AuCu4In3 (space group P3m1, no. 156) by PET-OMat-S (machine-learned potential) -> V/N 17.7 Å³/atom
MgHgGe2P4 (space group I-4, no. 82), -1.2% axial strain in the [001] direction by PBEsol+D3 -> V/N 21.5 Å³/atom
MgGeAs2 (space group I-42d), at 0.5 GPa by DFT (PBEsol) -> V/N 24.4 Å³/atom
In2AlB2N5 (space group R3m, no. 160) by DFT (r2SCAN) -> V/N 10.5 Å³/atom